orthorhombic cobalt aluminum indium germanide (Co₄AlIn₂Ge) (space group Pmmm, orthorhombic), +3% biaxial strain parallel to (001) by r²SCAN+rVV10 -> volume 14 Å³ per atom
Zn3InAlS6 (space group R3) by GGA-PBEsol -> mean electron mass 0.22 electron masses
monoclinic lanthanum hafnium zirconium oxide (La₂HfZrO₇) (space group Cm, monoclinic) by r²SCAN+D3(BJ)-ATM -> theoretical band gap 4.6 eV
orthorhombic Y-Ru-Pd-Zn compound Y₂RuPdZn (space group Imm2, orthorhombic) by r²SCAN+rVV10 -> volume 20 Å³ per atom
trigonal AlSiCN (space group P3m1, trigonal), +3% biaxial strain parallel to (112̄0) by HSE12s -> theoretical band gap 4.1 eV
rhombohedral Hf-Ni-Ga compound Hf₂NiGa₃ (space group R3̄m, rhombohedral) by r²SCAN (remark: without LO-TO splitting) -> top optical phonon 305 cm⁻¹
orthorhombic indium gallium aluminum phosphide (In₂Ga₂AlP₅) (space group Imm2, orthorhombic) by r²SCAN -> mean electron mass 0.16 electron masses
CaAg2Se2 (space group P-3m1) by vdW-DF2 -> mean electron mass 0.08 electron masses
triclinic W₂SeSTe₂ (space group P1, triclinic) by LDA (remark: doubtful: it includes the strain energy of another functional's geometry) -> energy of mixing from WSeTe and WSTe in the Pm structure 2.166 meV/atom
monoclinic Ba-Ag-Sn compound BaAgSn (space group C2, monoclinic) by r²SCAN -> density of states within about 0.4 eV of the Fermi level 0.328 states/eV per atom
orthorhombic Pt-Ag compound Pt₅Ag₃ (space group Cmmm, orthorhombic) by r²SCAN -> theoretical band gap 0.0 eV
tetragonal LaRh₂Si₂N (space group I4/mmm, tetragonal) by r²SCAN -> density 7.244 g/cm³, mean distance to the nearest neighbour 2.121 Å, lattice constant a 4.027 Å, lattice constant c 11.73 Å, mean distance from the Rh site to its 4 nearest neighbours 2.346 Å